Calculations on the point defect S(Se) (next to 2 Hf and 1 Te) in a sheet of HfTeSe4 (1 in 24) with hybrid DFT (HSE06) yield an electron affinity of 4.51 eV.
Calculations on a (10-10)-oriented surface of Sr2CdO3 [No. 164] (6.1 Å film) with SCAN+rVV10 (remark: doubtful: the cells may differ in a second way, such as a distortion that only some of them made, so their differences needn't come from the stated change) yield an electron affinity of 2.71 eV.
Calculations on a (11-20)-oriented surface of RbScS2 [No. 166] (11.4 Å film) with WC yield an electron affinity of 2.23 eV.
With hybrid DFT (HSE06), we obtain for a (110)-oriented surface of zinc blende copper iodide (10.5 Å film) an electron affinity of 2.67 eV. Experimentally, CuI (F-43m) has an electron affinity of 3 eV.
Calculations on a 2D sheet of orthorhombic antimony triselenide (1 layer) with r²SCAN+rVV10 yield an electron affinity of 4.36 eV. Experimentally, Sb2Se3 (Pnma) has an electron affinity of 4.15 eV.
With DFT (PBEsol), we obtain for a (001)-oriented surface of Ca2GeS4 [No. 70] (3.8 Å film) an electron affinity of 3.71 eV.
Calculations on the neutral point defect Vac(Se) (site 1 of 4) in a sheet of Mo3S2Se4 (27-atom cell) with EV93 (remark: doubtful) yield an electron affinity of 3.89 eV.
With DFT (PBEsol), we obtain for a (11-20)-oriented surface of RbCaCO3F [No. 187] (5.1 Å film) an electron affinity of 1.53 eV.